Simulation summary

Task: estimate the ωB97M-V without VV10//ωB97X-D3(BJ) result for gaseous RuO2H2 (name: dihydridodioxoruthenium) (remark: not checked against measurements).
Answer: orientationally averaged static electronic polarizability 6.53 Å3

Q: What does PBE0-D3(BJ) give for gaseous BCl2(StBu)?
A: The R(B-Cl), central atom-ligand is 1.753 angstrom, the R(B-S), central atom-ligand is 1.774 angstrom, the IAO charge on the central B is 0.01 e and the Bader charge of the central B atom is 1.93 e.

Task: estimate the ωB97M-V//ωB97X-D3(BJ) result for the gas-phase dissociative ionization e⁻ + ZnMe(nPr) → Zn(nPr) + CH3⁺ + 2 e⁻ (remark: not checked against measurements).
Answer: 0 K thermochemical limit for the reaction 12.84 eV

Task: estimate the transition-state theory on HSE06-D3(BJ)//r²SCAN+rVV10 result for the reaction OH* + BuSH → SBu* + H2O (BuSH = butanethiol) on hydroxylated m-ZrO2(-111) with 4.5 bridging OH/nm² (1.33 nm² slab cell, gas phase at 10 Pa) (remark: not checked against measurements).
Answer: activation energy from the local Arrhenius slope for gaseous product desorption at 250 °C 0.97 eV and common logarithm of k_des in s⁻¹ for the volatile product at 250 °C 7.0